First-principles data

HSE predicts that LiAgGa2Se4 (No. 82) has a bulk modulus B0 of 46 GPa. GGA-PBEsol gives LiMgPtPb (F-43m) a bulk modulus B0 of 81 GPa. MACE-MPA-0 (machine-learned potential) gives Cd2MnPN4 (No. 42) a bulk modulus B0 of 153 GPa. PET-MAD-S 1.6 (machine-learned potential) predicts that Rh4CuAl3 (R-3m) has a bulk modulus B0 of 188 GPa. MACE-MPA-0 (machine-learned potential) gives Ag2HfSe3 (No. 36) a bulk modulus B0 of 30 GPa. GGA-PBEsol predicts that WCo4Pt (No. 216) has a bulk modulus B0 of 287 GPa. rVV10 gives TaCuTe5 (Cmcm) a bulk modulus B0 of 30 GPa. r2SCAN+D3(BJ) gives C50H48N6Se2 (No. 2) a bulk modulus B0 of 9 GPa.